Calculations on SrPt2GaSi in #129 with DFT-r2SCAN yield a Pt–Si nearest-neighbor distance of 2.42 angstrom, a Pt–Ga nearest-neighbor distance of 2.59 angstrom and a Sr–Pt nearest-neighbor distance of 3.26 angstrom.
Calculations on Ca2Pt2InGa3 in #8 with DFT-r2SCAN yield an ε″ (interband, 0.5 eV) of 44, an ε″ (interband, 0.75 eV) of 29, an ε″ (interband, 1 eV) of 28, an ε″ (interband, 1.25 eV) of 23, an ε″ (interband, 1.5 eV) of 20 and an ε″ (interband, 2 eV) of 15.
Calculations on Au2TiTe3 in #12 with r²SCAN+rVV10 yield a band gap pressure coefficient of -32.2 meV/GPa, a calculated hydrostatic deformation potential of the gap (dE_g/dlnV) of 1.58 eV, a calculated dE_g^dir/d ln V of 0.67 eV and a bulk modulus under hydrostatic loading of 49.2 GPa.
Calculations on YbRhO3 in #63 with DFT-r2SCAN yield a number of electrons in occupied 5d states per Yb atom of 1.1, an occupied Yb 5d band centre relative to EF of -4.65 eV, a number of electrons in occupied 4f states per Yb atom of 13.1, an occupied Yb 4f band centre relative to EF of -1.83 eV, a number of electrons in occupied 4d states per Rh atom of 7.3 and an occupied Rh 4d band centre relative to EF of -2.76 eV.
Calculations on NaAcP2S6 in #2 with DFT-HSE06 yield a calculated Eg (direct) of 3.90 eV, a calculated Eg^SOC of 3.90 eV and a calculated direct gap Eg,dir with spin-orbit coupling included of 3.90 eV.
Calculations on Zr3As2 in #62 with DFT-r2SCAN yield a volume-normalized absorption cross section of a small nanosphere in water (400–700 nm) of 15 μm²/μm³ and a volume-normalized absorption cross section of a small nanosphere in water (700–1350 nm) of 5.6 μm²/μm³.
Calculations on Mn2HfS4 in #91 with DFT-HSE06 yield a calculated VBM–CBM gap of 1.39 eV.
Calculations on K2U2VSe6 in #12 with r²SCAN+rVV10 yield a number of electrons in occupied 3p states per K atom of 6.0, a VBM-referenced center of mass of the occupied K 3p partial DOS of -14.54 eV, a number of electrons in occupied 6d states per U atom of 2.4, a number of electrons in occupied 5f states per U atom of 2.9, a VBM-referenced center of mass of the occupied U 5f partial DOS of -0.97 eV and a number of electrons in occupied 3d states per V atom of 3.7.
Calculations on Cr2Ni3B6 in Amm2 with DFT-r2SCAN yield a G-modulus of 154 GPa, an elastic modulus of 383 GPa, a lateral contraction ratio ν of 0.24, a density of 6.63 g cm⁻³, a bulk modulus under hydrostatic loading of 244 GPa and a universal anisotropic index of 0.21.
With DFT-r2SCAN, we obtain for Zn2Al in #139 an ε″ (interband, 0.5 eV) of 67, an ε″ (interband, 0.75 eV) of 18, an ε″ (interband, 1 eV) of 16, an ε″ (interband, 1.25 eV) of 10, an ε″ (interband, 1.5 eV) of 7.8 and an ε″ (interband, 2 eV) of 13.
Calculations on Laves phase U2Fe3Ge in P63/mmc with DFT-r2SCAN yield a formation energy of -0.15 eV per atom.
Calculations on Y4CuZn3 in #123 with DFT-r2SCAN yield a mean ε2 over 800–2500 nm (interband only, no Drude term) of 21.
Calculations on Tl3MgCd2F9 in #164 with DFT-r2SCAN yield an average volume per atom of 15.7 Å³ per atom.
Calculations on SrGa4Al2 in #71 with DFT-r2SCAN yield a formation energy of -0.27 eV per atom.
Calculations on Cd2PtI8 in C2/m with r²SCAN+rVV10 yield a Pt–I nearest-neighbor distance of 2.69 angstrom and a Cd–I nearest-neighbor distance of 2.74 angstrom.
Calculations on La2RhGa8 in P4/mmm with DFT-r2SCAN yield a real part of the relative permittivity at 633 nm of -7.2 and an ε2 at 633 nm of 26.